Computed values

tetragonal Mn3FePd12 [P4/mmm]
functional: r2SCAN
closest Fe–Pd contact distance: 2.71 Å
closest Pd–Pd contact distance: 2.71 Å
closest Mn–Pd contact distance: 2.75 Å

tetragonal Zr2WNi [P4/mmm]
functional: r2SCAN
ratio of absorption cross-section to particle volume for a small sphere suspended in water at wavelengths of 400 to 700 nm: 14 μm²/μm³
ratio of absorption cross-section to particle volume for a small sphere suspended in water at wavelengths of 700 to 1350 nm: 4.5 μm²/μm³